{"compound": "AsBa2Sb2Sc2", "space_group": "I4/mmm", "method": "r2SCAN+rVV10", "theoretical E_g (with SOC) [eV]": 0.00}
{"compound": "InGeTe3", "space_group": "P21/m", "method": "HSE06", "theoretical E_g (with SOC) [eV]": 0.00}
{"compound": "BaSbF", "space_group": "P21/m", "method": "r2SCAN+rVV10", "theoretical E_g (with SOC) [eV]": 0.00}
{"compound": "As2PtSc6", "space_group": "P-62m", "method": "r2SCAN", "theoretical E_g (with SOC) [eV]": 0.00}
{"compound": "Ga8Ir2Mn", "space_group": "C2/m", "method": "r2SCAN", "theoretical E_g (with SOC) [eV]": 0.00}
{"compound": "TaWCrMn", "space_group": "F-43m", "method": "r2SCAN", "theoretical E_g (with SOC) [eV]": 0.00}
{"compound": "Co3Ga8Pt2", "space_group": "Cmmm", "method": "r2SCAN", "theoretical E_g (with SOC) [eV]": 0.00}
{"compound": "CrTa14Ti", "space_group": "Cmmm", "method": "r2SCAN", "theoretical E_g (with SOC) [eV]": 0.00}
{"compound": "MgSn", "space_group": "Amm2", "method": "r2SCAN", "theoretical E_g (with SOC) [eV]": 0.00}
{"compound": "Li2PuZr2S6", "space_group": "C2/m", "method": "r2SCAN", "theoretical E_g (with SOC) [eV]": 0.00}
{"compound": "Pd8SiTe2", "space_group": "C2/m", "method": "HSE06", "theoretical E_g (with SOC) [eV]": 0.00}
{"compound": "AgCu4Sb3Sr2", "space_group": "P-4m2", "method": "HSE06", "theoretical E_g (with SOC) [eV]": 0.00}
{"compound": "ordered RhSb0.5As0.5", "space_group": "P21/m", "method": "HSE06", "theoretical E_g (with SOC) [eV]": 0.00}
{"compound": "CoIr9V2", "space_group": "P4/mmm", "method": "r2SCAN", "theoretical E_g (with SOC) [eV]": 0.00}
{"compound": "CuI6MnNa2", "space_group": "R3", "method": "r2SCAN+U+rVV10", "theoretical E_g (with SOC) [eV]": 0.00}
{"compound": "Au8InSi2", "space_group": "C2/m", "method": "r2SCAN", "theoretical E_g (with SOC) [eV]": 0.00}